At the PBE level, InAlAsSb (#160) shows an electronic density of states near the Fermi level (within about 0.4 eV) of 0.059 states/eV per atom. According to r2SCAN, a (010)-oriented PtPdGeSi surface (#26) (slab thickness = 18.5 Å) has an E$_{vac}$ − E$_{F}$ of 4.7 eV.